ordered InTe0.5Se0.5, nanosheet, uniaxial ΔL/L_0 = -1% along the in-plane direction orthogonal to a shortest lattice vector by LDA (remark: doubtful) → E_vac − E_VBM 5.35 eV
ordered W0.5Mo0.5Se2, nanosheet by PBEsol → E_vac − E_VBM 5.26 eV
ordered In0.5Ga0.5S, nanosheet, +1% in-plane biaxial strain by RPBE (remark: doubtful) → E_vac − E_VBM 6.21 eV
Sn2ZnO3, nanosheet by r2SCAN (remark: doubtful: it relaxed to a cell whose proportions differ from the given one's by over 8%) → E_vac − E_VBM 5.48 eV
BiInSTe2, sheet by PBE (remark: doubtful) → E_vac − E_VBM 5.03 eV
In2Ga2SSe3, nanosheet, -0.75% in-plane biaxial strain by PBE (remark: doubtful) → E_vac − E_VBM 6.00 eV
ordered SnS0.75Se0.25, nanosheet, +0.75% in-plane biaxial strain by HSE06@PBE (remark: doubtful) → E_vac − E_VBM 4.44 eV
InBiSb4Se6Te3, nanosheet, +1.2% in-plane biaxial strain by PBE (remark: doubtful) → E_vac − E_VBM 5.21 eV
WO2, sheet by r2SCAN+SOC → E_vac − E_VBM 6.57 eV
ScGe2SbS5, nanosheet, +0.5% in-plane biaxial strain by SCAN (remark: doubtful) → E_vac − E_VBM 6.68 eV
B2PN, nanosheet, -3% in-plane biaxial strain by AM05 → E_vac − E_VBM 4.49 eV
CoCrS2Br2, nanosheet by r2SCAN → E_vac − E_VBM 5.98 eV
AlPS4, nanosheet by PBEsol → E_vac − E_VBM 6.20 eV
Sb2S3, nanosheet, +0.8% in-plane biaxial strain by revPBE+D3(BJ) → E_vac − E_VBM 5.72 eV
BiSbS3, nanosheet, +6% in-plane biaxial strain by HSE06@PBE (remark: doubtful) → E_vac − E_VBM 6.67 eV
TiS2, nanosheet by PBE → E_vac − E_VBM 5.75 eV
SnGeBi4Te8, sheet by PW91 → E_vac − E_VBM 4.94 eV
ordered HfS1.5Se0.5, nanosheet by HSE06@PBE → E_vac − E_VBM 6.56 eV
BiSb3Se3Te3, nanosheet, uniaxial ΔL/L_0 = +1% along the in-plane direction orthogonal to a shortest lattice vector by LDA (remark: doubtful) → E_vac − E_VBM 5.75 eV
CrFeBr6, nanosheet, -1.6% in-plane biaxial strain by PBE (remark: not the ground state) → E_vac − E_VBM 6.46 eV
BN, sheet by HSE06@PBE → E_vac − E_VBM 6.64 eV
PtSe2, sheet by PBE → E_vac − E_VBM 5.73 eV
SnSSe, sheet by PBE (remark: doubtful) → E_vac − E_VBM 6.07 eV
As2Se3, nanosheet by PBEsol → E_vac − E_VBM 5.38 eV